Computed values

Calculations on a Zn atom (with a share of the trapped electrons; neighbours O at 1.91 and 2.03 Å; nearest metal Ga at 2.50 Å; 1.75 Å from the defect) at an O vacancy (charge 0; the missing O was bonded to 1 Ga and 3 Zn; nearest metals Zn at 1.7 Å, Ga at 1.8 Å, Zn at 2.2 Å, Zn at 3.3 Å and Zn at 3.5 Å) in a-InGaZnO4 at a low density of 5.53 g/cm³ with r2SCAN meta-GGA (remark: not checked against measurements; a learned potential made the glass; with the core hole its sign may differ) yield an initial-state contribution to the Zn 1s binding energy shift from the average over Zn atoms in the defect-free film of 0.95 eV and a Zn 1s binding energy shift in the initial-state approximation, relative to the same atom without the defect of 0.51 eV.